Calculated properties

crystal  symmetry  functional  theoretical band gap [eV]
orthorhombic Sn<sub>2</sub>CeBaS<sub>6</sub>  Pmc2<sub>1</sub>  DFT-HSE06  0.87
orthorhombic CuY<sub>2</sub>O<sub>4</sub>  Cmce  DFT-HSE06  2.83
C10H8O4  P-1  DFT-HSE06  3.37
monoclinic UBaTe<sub>4</sub>  C2/m  DFT-HSE06  0.00